Computed values

trigonal AlInGa2P4 in P3m1 by PBEsol -> average volume per atom 21 Å^3/atom
monoclinic PdMn in C2/m by PBE -> density of states N(E) averaged over approximately EF ± 0.4 eV 0.724 states/eV per atom, maximum spin magnetic moment on a single atom 3.451 μ_B; vs measured: PdMn (P4/mmm): ordered moment 4.4 μB (for Mn, neutron diffraction)
orthorhombic InB5N3P3 in Amm2 by PBEsol+D3 -> electron effective mass 0.12 m_0
monoclinic Nb3Ta3C4N2 in Pm, +4.5% [001] uniaxial strain by PBE -> density of states N(E) averaged over approximately EF ± 0.4 eV 0.477 states/eV per atom, elastic strain energy 19.24 meV/atom, tension-positive uniaxial stress 11.47 GPa
WMoO6 in Amm2, +2% biaxial strain in the (001) plane, other dimensions held by PBEsol -> nearest-neighbor distance averaged over all atoms 1.799 Å, distance from molybdenum to the closest atom in its first coordination shell 1.739 Å, maximum first-shell bond length around molybdenum 1.917 Å
orthorhombic NiPdSi2 in Pmn21, -0.5% [001] uniaxial strain by PBEsol -> average volume per atom 13 Å^3/atom
tetragonal Cu2LiP2 in I4/mmm by PBE -> density of states N(E) averaged over approximately EF ± 0.2 eV 0.200 states/eV per atom
Sr3Zr2S4Te3 in I4mm, on the lattice of Ba3Zr2S4Te3 by PBE -> density of states N(E) averaged over approximately EF ± 0.4 eV 0.203 states/eV per atom